Calculated properties

We ran PBEsol on a slab cut parallel to the (100) plane of FeSb2O6 (approximately 9 Å thick, with Se on the outermost O sites) and found that its net spin moment is 0.44 μB per atom. We ran r2SCAN on the (11-20) Co3PdNi2 surface (P3m1, no. 156) (film thickness 6.3 Å) and found that its net spin moment is 1.28 μB per atom. We ran EV93 on Ca3FeO4 (Pm-3m, no. 221) and found that its net spin moment is 0.50 μB per atom. When the (1 0 0) UAsS surface (P4/nmm, no. 129) (film thickness 9.5 Å) is calculated with PBEsol+SOC (remark: doubtful: the cells may be in different spin or electronic states, so their differences needn't come from the stated change), the net spin moment is 0.60 μB per atom. We ran PBEsol on CoNi2CuPt (C2, no. 5) and found that its net spin moment is 0.61 μB per atom. When the (11-20) surface of AgMnSe2 (P-3m1) (3.8 Å film) is calculated with r2SCAN+rVV10, the net spin moment is 1.00 μB per atom. When the (0 0 1) Mn5Ga6 surface (Immm, no. 71) (film thickness 5.9 Å) is calculated with PBEsol, the net spin moment is 1.25 μB per atom. We ran LDA on the (110) surface of FePt2Au (P4/mmm) (3.9 Å film) and found that its net spin moment is 1.00 μB per atom. When TaMnRuGa (F-43m, no. 216) is calculated with r2SCAN, the net spin moment is 0.24 μB per atom. We ran r2SCAN on FeCo3Ni3 (I4mm, no. 107) and found that its net spin moment is 1.49 μB per atom. When the (110) surface of Ta2MoMn (P4/mmm) (4.4 Å film) is calculated with PBEsol, the net spin moment is 0.34 μB per atom. We ran PBEsol on half-Heusler MnPtSn (F-43m) and found that its net spin moment is 1.17 μB per atom. Experiment gives it a saturation moment per atom of 1.17 μB (ground state).